Calculations on a neutral vacant Ga site in FeGaGe [Fddd] (at the Ga-rich extreme) with r2SCAN yield a formation energy E$_f$ of 1.39 eV.